Crystal; Space group; Theory; E_form [eV atom⁻¹]
YAg7Ga5; Imm2, orthorhombic; r2SCAN meta-GGA; -0.13
Lu2GeO5; C2/c; r2SCAN meta-GGA; -3.14